Simulation summary

According to RPBE on rescaled r²SCAN geometries, the substitutional Al-Ti pair (both on Cu sites) in cubic Cu (Fm-3m) (periodic simulation cell of 108 sites) (remark: the same calculation in r2SCAN missed its lab check on indium's pairs in Cu and Ag) has a binding energy of the lowest-energy configuration found (positive = attractive) of 0.046 eV. At the RPBE on r²SCAN+rVV10 geometries level, single Sn atom on freestanding 1H-MoSe2 monolayer with two adjacent Se column vacancies (four Se atoms missing) (remark: the same calculation in r2SCAN+rVV10 missed its lab check) shows an adsorption energy at the most stable site, relative to the isolated atom (positive = bound) of 2.94 eV, a saddle-point energy for permeation relative to the free atom of -1.41 eV, a relative energy of the deepest site (zero: adatom on pristine sheet) of -2.35 eV and a transition-state energy for passing through the sheet, relative to an adatom on the pristine sheet of -0.83 eV.